Computed values

- TiNiAl5 in R3m, rhombohedral, Ta dopant on a Ti site (TaTi), sublattice concentration 1/4: LDA (remark: doubtful: it includes the strain energy of another functional's geometry) energy of substitution 0.2 eV
- InGa3N4 in R3m, rhombohedral, Cd dopant on an In site (CdIn), sublattice concentration 1/4: HSE06 (remark: doubtful: it includes the strain energy of another functional's geometry) energy of substitution 2.6 eV
- PbSnS2 in P-1, Ga substituting for Sn, 1 in 8: MACE-MPA-0 (machine-learned potential) energy of substitution 0.3 eV
- YSc4AlN6 in Pm, monoclinic, Sn dopant on a Sc site (SnSc) (site 4 of 4), sublattice concentration 1/16: r²SCAN+rVV10 (remark: doubtful: it includes the strain energy of another functional's geometry) energy of substitution 5.2 eV
- ScInGaN3 in Cc, Y substituting for Sc, 1 in 6: vdW-DF3-opt1 (remark: doubtful: it includes the strain energy of another functional's geometry) energy of substitution 0.5 eV
- Bi3Sb3Se2Te7 in P3m1, trigonal, S dopant on a Te site (STe) (site 7 of 7), sublattice concentration 1/21: optB88-vdW (remark: doubtful: it includes the strain energy of another functional's geometry) energy of substitution -0.3 eV
- LiZn2AlO4 in I-42m, tetragonal, Pb dopant on an Al site (PbAl), sublattice concentration 1/5: r²SCAN+rVV10 energy of substitution 6.9 eV
- Ca2Ir4InGe3 in C222, Pt substituting for Ir (site 1 of 3), 1 in 12: HSE06 energy of substitution -0.2 eV
- Ba2Zn4InGe3 in P-4m2, Cd substituting for In, 1 in 4: MACE-MPA-0 (machine-learned potential) energy of substitution 0.2 eV
- Sb2AsS2 in C2/m, monoclinic, Ru dopant on a S site (RuS) (3-fold site), sublattice concentration 1/12: rev-vdW-DF2 (remark: doubtful: it includes the strain energy of another functional's geometry) energy of substitution 3.0 eV
- VW3Cr4 in P4/mmm, tetragonal, Fe dopant on a vanadium site (Fe(V)), sublattice concentration 1/4: SOGGA11 (remark: doubtful: it includes the strain energy of another functional's geometry) energy of substitution 0.6 eV
- CaAgBi in Cmc21, Cd substituting for Ag, 1 in 8: HSE06 (remark: doubtful: it includes the strain energy of another functional's geometry) energy of substitution 0.8 eV
- Cd5ZnS2Te4 in P1, triclinic, I dopant on a Te site (ITe) (site 3 of 4), sublattice concentration 1/8: r2SCAN energy of substitution 0.9 eV
- Ca2MoN3 in P-1, triclinic, S dopant on a N site (SN) (site 2 of 3), sublattice concentration 1/18: r2SCAN energy of substitution 0.5 eV
- MgB4 (magnesium tetraboride) in Pnma, orthorhombic, Cu dopant on a Mg site (CuMg), sublattice concentration 1/8: MACE-MPA-0 (machine-learned potential) energy of substitution 1.3 eV
- TiMo3Se8 in P-6m2, hexagonal, As dopant on a Se site (AsSe) (site 2 of 4), sublattice concentration 1/24: r2SCAN (remark: doubtful: it includes the strain energy of another functional's geometry) energy of substitution 1.5 eV